DFT results

B2GP-PLYP-D3(BJ)//ωB97X-D3(BJ) predicts that gaseous Hf(vinyl)(NMe2)3 (name: tris(dimethylamido)(vinyl)hafnium) (remark: not checked against measurements) has a vertical IE of 7.89 eV and an adiabatic ionization energy of 7.12 eV. r²SCAN predicts that an extra O atom in amorphous Ta39Al14N47 (in one cell, at the highest saddle of the easiest endless path, with nearby atoms Al 1.90, Al 1.94, Ta 1.99 Å away, without zero-point energy) (remark: not checked against measurements; an unconverged hop may be higher; for H in metallic glasses such barriers are mostly above the measured ones; a learned potential made the glass) has an activation energy for permeation per atom relative to triplet O2 gas of -2.24 eV. r2SCAN+rVV10 on rescaled r2SCAN geometries gives fluorine trapped by the niobium vacancy in Nb4N3 (No. 139) (the lowest of the inequivalent Nb sites) (remark: not checked against measurements; the lowest interstitial has a host atom off its site, which may take a high barrier to reach) a log10 of the vacancy concentration per host atom required to trap 50% of the F at 100 °C of -28.7, a log10 of the vacancy concentration per host atom required to trap 50% of the F at 400 °C of -15.9 and a log10 of the vacancy concentration per host atom required to trap 50% of the F at 800 °C of -9.9. HSE06 predicts that Ga on Si's site next to S on Si's site in diamond cubic Si (Fd-3m) (charge 0, spin 1/2, about C3v symmetry, nucleus: Si with 4 Si at 2.36 Å, 4.5 Å from the atom with the most spin, mean of 3 alike) (remark: probably depends on the cell's size) has a Voronoi spin population of the atom of 0.001 electrons and a s-orbital spin population in the atom's PAW sphere of 0.001 electrons. rev-vdW-DF2 predicts that the reaction Hf(N(CH3)2)Cp(NH)* → Hf(HN(CH3)2)CpN* on Hf/N-terminated HfN(100) (remark: this method puts whole depositions too far uphill) has an energy of reaction with all species adsorbed separately of 2.09 eV. r2SCAN on HSE06 geometries gives the Fe_Ga–Ca_Ga center in wurtzite GaN (charge +1, spin 5/2, about Cs symmetry) (remark: the ground state is unsure) a summed spin population Σρ(Ca) of 0.04 electrons, a summed spin population Σρ(Fe) of 3.40 electrons, a summed spin population Σρ(Ga) of 0.10 electrons and a summed spin population Σρ(N) of 1.46 electrons. rev-vdW-DF2 gives SiH2Cl2(ads) → SiHCl2(ads) + H(ads) on TaSi2(10-12) (Si termination, Br precoverage 7.9 nm⁻²) (1.53 nm² cell) (remark: this method missed its lab check on clean surfaces' barriers; the layer has a lower arrangement that the search missed; the surface itself rearranges; the layer rearranges into a higher form than its reference, and a lower one may exist; may include a further rebuilding of the surface; the barrier may be far too high, as the top wasn't joined to the reactant; no saddle, as the path falls straight to the products) a barrier along the proposed path, relative to the gas-phase reactant of 1.22 eV. PBEsol gives rock salt Zn0.67Mg0.33O with Li on 8.33% of the cation sites and compensating vacancies on 4.17% of the O sites (stress-free, one quasi-random Zn28Mg16Li4O46 cell) (remark: the same calculation in r2SCAN+rVV10 missed its lab check) a relative energy with respect to the wurtzite phase of 15.0 meV per formula unit. PBEsol predicts that interstitial W in zinc-blende SiGe (F-43m) (an ordered alloy, in the lowest form on its migration path) (remark: not checked against measurements) has a principal value of the isotropic elastic dipole tensor, P, for q = 0 (positive = expansive) of 1.9 eV. HSE06 predicts that O_i near the a-HfO2/a-InGa3Zn2O8 interface (0.1 Å into the amorphous HfO2 from interface 2, bonded to 1 Hf + 2 O at charge +2, bonded to 2 Hf + 1 In at charge -2) (remark: one site in one model; this method missed its lab check) has an isotropic 17O hyperfine splitting constant of the atom bearing the most spin density, in the +1 charge state of -49.4 MHz. DD-PBE0 gives the Cl dopant at the O site of amorphous In-Zn-O with cation ratio In:Zn = 1:3 (at an O site originally bonded to Zn at 2.02 Å, In at 2.11 Å, In at 2.11 Å, In at 2.45 Å) (remark: a learned potential made the glass; not checked against measurements; one site in one model) a Fermi level, counted upwards from the conduction band minimum, at which the ion takes two electrons and parts into a neutral O vacancy and a distant ion (charge +1) of 0.42 eV. HSE06 on r2SCAN geometries predicts that a Ga atom (bonded to 4 O; 3.56 Å from the defect) at interstitial H (charge -1; as H on metal; nearest metals Ga at 1.5 Å, In at 2.3 Å, Ga at 3.2 Å, In at 3.3 Å and Ga at 3.3 Å) in amorphous In-Ga oxide (In:Ga = 1:1) (remark: such values missed their lab check; a learned potential made the glass; usually not the lowest form at this charge) has a ⁷¹Ga NMR quadrupolar coupling parameter C_Q of 35.4 MHz. r²SCAN gives an O atom (bonded to 4 In; 3.55 Å from the defect) at an O vacancy holding two H (charge +2; as one H on metal and a hydroxyl; the missing O was bonded to 4 In; nearest metals In at 2.0 Å, In at 2.3 Å, In at 2.4 Å, In at 2.9 Å and In at 4.0 Å) in In2O3 with an amorphous structure (remark: not checked against measurements; a learned potential made the glass; without the cell's charged background, about 0.2 eV higher per unit of positive charge; with the core hole its sign may differ) an initial-state O 1s core-level binding energy shift relative to the O average in the defect-free film of 0.48 eV and an initial-state contribution to the O 1s binding energy shift, referenced to the same atom with no defect present of -0.01 eV. r²SCAN predicts that h-BN-like Al0.75Sc0.25N with 6.25% Hf and 2.08% compensating vacancies on the cation sublattice, constrained to be planar (clamped to the wurtzite phase's (0001) plane at +2% biaxial strain, one quasi-random Al32Sc12Hf3N48 cell) (remark: not checked against measurements) has a film energy relative to the wurtzite-type film of 107.7 meV per formula unit. r²SCAN gives BP (F-43m) with Te on 3.12% of the P sites (1.3×10²¹ cm⁻³) (periodic array of neutral dopants, at the undoped r2SCAN lattice, no spin-orbit coupling) (remark: the same calculation in HSE06 missed its lab check) a computed host band gap change from the same number of free electrons alone (jellium countercharge, no dopant atoms) of -0.010 eV, a Drude effective mass of the pure host with as many conduction electrons on a homogeneous positive background of 0.413 mₑ and a bare plasma energy of the jellium-doped host at the same electron density of 2.11 eV. HSE06 (partly with r2SCAN force constants) + T-matrix and Boltzmann transport gives the Pt_Zn defect in ZnInGaO4 (No. 160) (ordered model, charge +2, 2 unpaired electrons, no free-carrier scattering, 1e20 defects/cm³) (remark: the same calculation in r2SCAN missed its lab check on dopants that give free carriers; the defect's scattering is probably a little low; leaves out scattering by the defect's spin or reorientation; the real, disordered material conducts heat much less well) an avg. phonon-defect scattering rate (ΔIFC only, f = 0.5 THz) of 0.083 ns⁻¹, an avg. phonon-defect scattering rate (ΔIFC only, f = 1 THz) of 1.8 ns⁻¹ and an avg. phonon-defect scattering rate (ΔIFC only, f = 1.5 THz) of 24 ns⁻¹. r2SCAN+rVV10//rev-vdW-DF2 gives the reaction Ru(EtCp)2* → Ru(EtCp)* + (EtCp)* on Al-terminated RuAl(100) precovered with 4.3 C2H5 per nm² (1.61 nm² cell) (remark: the same calculation in rev-vdW-DF2 missed its lab check on clean surfaces' barriers; the saddle has no imaginary mode on a rigid slab; DFT didn't follow the whole path) a reaction barrier measured from the adsorbed reactant of 2.64 eV and a saddle-point energy with respect to the gaseous reactant of 1.90 eV. rev-vdW-DF2 gives the reaction AlCpI2* → AlI2* + (Cp)* on Al-terminated NiAl(100) (remark: this method missed its lab check; an adsorbate's ring lies on the surface, and has nearly left its metal) a reaction barrier measured from the adsorbed reactant of 0.07 eV. PBEsol ΔSCF on r2SCAN+rVV10 geometries gives an O atom (bonded to H and C; donating an H bond to O) of intact adsorbed EtCOOH on bare anatase TiO2(101) (coverage 0.86 per nm²) (remark: not checked against measurements) a core-level O 1s binding-energy shift (relative to O bonded to H and C in gaseous EtCOOH) of -1.12 eV. LAK on r2SCAN geometries predicts that an O atom (bonded to 2 In and 1 Zn; 2.99 Å from the defect) at interstitial H (charge +1; as a hydroxyl; nearest metals Ga at 2.3 Å, Zn at 2.5 Å, In at 2.6 Å, Ga at 3.0 Å and In at 3.2 Å) in a-InGaZnO (In:Ga:Zn = 2:3:1) (remark: such values missed their lab check; a learned potential made the glass) has an oxygen-17 quadrupolar coupling C_Q of 4.20 MHz. HSE06 gives a near-interface hydrogen interstitial in SiO2/4H-SiC(1-100) (5.6 Å into the 4H-SiC from interface 2, bonded to 1 C at charge +1, bonded to 4 Si at charge -1) (remark: one site in one model; a metastable level; this method missed its lab check) a position of the +1/0 charge transition level relative to the valence-band maximum of 4H-SiC of 2.38 eV, a +1/0 transition level below the CBM of 4H-SiC of 0.76 eV, an E(+1/0) − E_V, with E_V of amorphous SiO2 of 4.87 eV, a conduction band minimum of amorphous SiO2 minus the (+1/0) charge transition level of 2.61 eV, a position of the 0/-1 charge transition level relative to the valence-band maximum of 4H-SiC of 1.16 eV and a 0/-1 transition level below the CBM of 4H-SiC of 1.98 eV. a collision-limit estimate on PBE0-D3(BJ) gives the gas-phase reaction W(PF3)5 → W(PF3)4 + PF3 (remark: not checked against measurements) an upper bound on log10(k∞/s⁻¹) at 200 °C of -3.0, an upper bound on log10(k∞/s⁻¹) at 300 °C of 0.8 and an upper bound on log10(k∞/s⁻¹) at 400 °C of 3.5. transition-state theory on r2SCAN+rVV10 predicts that the reaction Ge-Ge + H2O → Ge-OH + H-Ge of one molecule with one Ge-Ge bond in amorphous GeSe (at one 2.59 Å bond picked for a low transition state and for a low product, with the attacked Ge bonded to 2 Se and 1 Ge, and the leaving Ge to 3 Se and 1 Ge at angles of 107°, 116° and 122° to the bond) (remark: not checked against measurements; a learned potential made the glass; the highest of 2 saddles; no tunnelling or back reaction) has a base-10 logarithm of the ZPE-inclusive rate prefactor in s⁻¹ at 900 °C of 11.8. PBE0-D3(BJ)//ωB97X-D3(BJ) gives the gas-phase protolysis Ru(MeCp)2 + CH3OH → Ru(CH3O)(MeCp) + MeCpH (MeCpH: 1-methylcyclopentadiene) (remark: the same calculation in ωB97M-V missed its lab check on transition metals' reaction enthalpies) a Δ_rH(298 K) of 254.5 kJ/mol.